Computed values

the Zr5RuCo4 (101) surface (space group #123) (9.3 Å film) was studied in DFT (r2SCAN), where its density of states within about 0.2 eV of the Fermi energy equals 0.613 states/eV per atom, its spin polarisation of the electronic states near the Fermi level equals 24.06 % and its highest spin moment of any atom equals 1.525 μB.
CaLa2Ag6 (space group #191) was studied in r2SCAN+SOC, where its density of states within about 0.2 eV of the Fermi energy equals 0.717 states/eV per atom.
A two-dimensional (2D) nanosheet of WReTe4 (space group #2) (1 layer) was studied in DFT (LDA), where its density of states within about 0.2 eV of the Fermi energy equals 0.329 states/eV per atom.
Within DFT (r2SCAN), the (100) surface of AgCuAu2Sn2 (space group Immm) (4.0 Å film) (remark: doubtful) is found to have a density of states within about 0.2 eV of the Fermi energy of 0.322 states/eV per atom.
Within SCAN+rVV10, the Ti2Ge (101) surface (space group #140) (3.9 Å film) is found to have a density of states within about 0.2 eV of the Fermi energy of 1.266 states/eV per atom.
Within DFT-PBEsol, the CoAuCuSn3 (10-10) surface (space group #164) (10.6 Å film) is found to have a density of states within about 0.2 eV of the Fermi energy of 0.616 states/eV per atom.
NbWMo2 (space group #71) was studied in optB88-vdW, where its density of states within about 0.2 eV of the Fermi energy equals 0.471 states/eV per atom and its mean Fermi speed equals 7.714 10⁵ m/s.
Within optB88-vdW, the Rb2LaOsO6 (110) surface (space group #225) (9.0 Å film) is found to have a density of states within about 0.2 eV of the Fermi energy of 0.405 states/eV per atom.
Within HSE12s+SOC, the YNi2Cu4 (101) surface (space group #139) (3.8 Å film) is found to have a density of states within about 0.2 eV of the Fermi energy of 0.319 states/eV per atom.
Within DFT-PBEsol, the ScCo4Sn2Ge4 (001) surface (space group #121) (12.4 Å film) is found to have a density of states within about 0.2 eV of the Fermi energy of 0.611 states/eV per atom.
the TaV3Ga2C2 (11-20) surface (space group #156) (5.9 Å film) was studied in DFT (r2SCAN), where its density of states within about 0.2 eV of the Fermi energy equals 0.648 states/eV per atom.
LaCuNiGe2 (space group P4/nmm) was studied in DFT (r2SCAN), where its density of states within about 0.2 eV of the Fermi energy equals 0.408 states/eV per atom.
The (10-11) surface of Ru3Co2Ni2 (space group R-3m) (8.9 Å film) was studied in BEEF-vdW, where its density of states within about 0.2 eV of the Fermi energy equals 1.689 states/eV per atom, its spin polarisation of the electronic states near the Fermi level equals -16.56 % and its highest spin moment of any atom equals 1.772 μB.
PtAu3 (space group #187) was studied in DFT (LDA), where its density of states within about 0.2 eV of the Fermi energy equals 0.371 states/eV per atom and its mean Fermi speed equals 9.318 10⁵ m/s.
Within optB88-vdW, the Sc2Pd2Ga (001) surface (space group #71) (11.5 Å film) is found to have a density of states within about 0.2 eV of the Fermi energy of 0.704 states/eV per atom.
Within DFT-PBEsol, the Pd2AgSn2 (10-10) surface (space group #164) (7.8 Å film) is found to have a density of states within about 0.2 eV of the Fermi energy of 0.390 states/eV per atom.
the Pd6Cu2Ge (10-10) surface (space group #189) (12.5 Å film) was studied in HSE03, where its density of states within about 0.2 eV of the Fermi energy equals 0.291 states/eV per atom.
Within GAM, the (100) surface of SrPtGa3 (space group Cmcm) (9.4 Å film) (remark: doubtful) is found to have a density of states within about 0.2 eV of the Fermi energy of 0.404 states/eV per atom.
the Pd2Au6Al (110) surface (space group #12) (5.8 Å film) was studied in HSE12s (remark: doubtful), where its density of states within about 0.2 eV of the Fermi energy equals 0.228 states/eV per atom.
Within PBEsol+SOC, a (0001) film of Rh2Ni3 (about 10 Å thick ({111} on the underlying cubic axes), with Cu for the outermost Ni) is found to have a density of states within about 0.2 eV of the Fermi energy of 1.269 states/eV per atom, a highest spin moment of any atom of 0.719 μB and a largest orbital moment magnitude on any atom of 0.067 μB.
The (100) surface of V5Al2 (space group C2/m) (13.7 Å film) was studied in DFT-PBEsol, where its density of states within about 0.2 eV of the Fermi energy equals 1.040 states/eV per atom.
Within optB88-vdW, the Ti2TaMn (110) surface (space group #123) (16.8 Å film) is found to have a density of states within about 0.2 eV of the Fermi energy of 0.967 states/eV per atom.
Within DFT-PBEsol, the PdNiGe (10-10) surface (space group #189) (10.8 Å film) is found to have a density of states within about 0.2 eV of the Fermi energy of 0.433 states/eV per atom.
Within WC, a (11-20) film of Sc4Pt2CuZn (about 9 Å thick ({110} on the underlying cubic axes)) is found to have a density of states within about 0.2 eV of the Fermi energy of 0.869 states/eV per atom.